DFT-r2SCAN gives an O atom (bonded to 1 Ga and 2 Zn; 3.65 Å from the defect) at interstitial H (charge -1; as a hydroxyl; nearest metals Zn at 2.3 Å, Zn at 2.5 Å, Ga at 2.6 Å, Ga at 2.6 Å and Zn at 2.7 Å) in amorphous 1:3:6 indium-gallium-zinc oxide (remark: such values missed their lab check; a learned potential made the glass; it may ionize in a larger cell; metals trap two of the electrons, and in HSE06 such forms are almost never as stable as charge +1) a C_Q(¹⁷O) of 4.75 MHz and a quadrupolar asymmetry of 0.38.